Simulation summary

r2SCAN+rVV10 predicts that the removal of one surface atom as Ru(g) on bare RuO$_{2}$(110) surface (lateral cell area of 1.18 nm²) (remark: not checked against measurements; an upper bound) has an energy required for removal at the least strongly held site found, any ligands being taken from the surface of 8.70 eV.